Computed values

[r2SCAN with a full core hole] amorphous phase of InGaZnO4 (270 K/ps quench), O atom (neighbours Zn at 1.98 Å (which has 4 O), Zn at 1.99 Å (5 O), In at 2.04 Å (4 O), Zn at 2.18 Å (4 O); 3.21 Å from the defect) at an O vacancy (charge +2; the missing O was bonded to 2 In and 1 Ga; nearest metals Ga at 1.9 Å, In at 2.4 Å, In at 2.6 Å, Ga at 3.5 Å and Ga at 3.5 Å), broadened by 1 eV, energy scale aligned to the experimental peak of ZnO (remark: not checked against measurements; a learned potential made the glass): oxygen K-edge photoabsorption cross section at peak 1 of 5 = 0.35 Mb, X-ray absorption cross-section σ at the 2nd of 5 O K-edge peaks = 0.97 Mb, O K-edge NEXAFS cross section at the 3rd of 5 maxima = 0.76 Mb, O K-edge absorption cross section at the 4th of 5 peaks = 0.52 Mb, O K-edge absorption cross section at the 5th of 5 peaks = 0.42 Mb